DFT results

Compound & Symmetry & Case & observed & Method & Result \\
\hline
orthorhombic NBrO$_3$ & No. 19 & - & - & rev-vdW-DF2 & density 2.93 g/cm³; energy above competing phases 22 meV/atom \\
calcium-ferrite-type CaGa$_2$O$_4$ & - & no spin & - & DFT (r2SCAN) & density 5.61 g/cm³; cohesive energy 5.16 eV/atom \\
orthorhombic KVWO$_6$ & No. 33 & - & - & DFT (r2SCAN) & density 4.54 g/cm³; energy above competing phases 13 meV/atom; cohesive energy 5.81 eV/atom \\
trigonal Tl$_2$Bi & No. 164 & - & - & DFT (PBEsol) & density 11.51 g/cm³; energy above competing phases 19 meV/atom; states at Fermi level 0.44 per eV per atom \\
monoclinic Sn$_2$As$_5$ & No. 12 & - & - & DFT (r2SCAN) & density 4.75 g/cm³; energy above competing phases 30 meV/atom; cohesive energy 3.00 eV/atom \\
hexagonal TiO & No. 187 & - & TiO (phase not stated): density 4.88 g/cm³ & r2SCAN+U & density 5.48 g/cm³; energy above competing phases 96 meV/atom; states at Fermi level 0.02 per eV per atom \\
triclinic CuNi$_6$O$_{12}$ & No. 2 & - & - & DFT (r2SCAN) & density 5.24 g/cm³; cohesive energy 4.36 eV/atom \\
CuGa(CN)4 & P-43m & - & - & r2SCAN+D4 & density 2.15 g/cm³; energy above competing phases 406 meV/atom \\